Task: estimate the r²SCAN result for Pb substituting for Mo in Nb2MoRu (space group Fm-3m) (1 in 8).
Answer: substitution energy 2.66 eV